Computed values

[PBE+D3(BJ)] TaVO5 in P21/m (remark: doubtful): hole mass (harmonic mean over directions) = 2.624 m_e
[GGA-PBE] YPbPS in P4/mmm, -3% biaxial strain in the (001) plane: lattice constant a = 3.984 Å, lattice constant c = 5.887 Å, density = 6.381 g/cm³, mean distance to the nearest neighbour = 2.817 Å, shortest distance from Y to its first shell of neighbours = 2.817 Å, longest distance from Y to its first shell of neighbours = 2.943 Å
[vdW-DF] Ag1 Ti2 Zn1 in P4/mmm (remark: doubtful: it includes the strain energy of another functional's geometry): energy of formation = 0.00 eV per atom
[optB88-vdW] Mo2 S3 Se1 in P3m1: elastic constant C33 = 56.39 GPa, elastic constant C44 = 14.02 GPa, Poisson's ratio (Hill average) = 0.241